DFT results

amorphous GaZnO_x (Ga/Zn = 5/1), Ga atom (with a share of the trapped electrons; neighbours O at 1.85, 1.89 and 1.94 Å; nearest metal Ga at 2.42 Å; 1.59 Å from the defect) at an O vacancy holding one H (charge -1; as H on metal; the missing O was bonded to 2 Ga and 1 Zn; nearest metals Ga at 1.6 Å, Ga at 1.6 Å, Zn at 2.3 Å, Ga at 2.9 Å and Ga at 3.1 Å)
functional: LAK ΔSCF on r2SCAN geometries
remark: not checked against measurements; a learned potential made the glass; metals trap two of the electrons; without the cell's charged background, about 0.2 eV higher per unit of positive charge
Ga 2p core-level binding energy shift relative to the Ga average in the defect-free film: -0.42 eV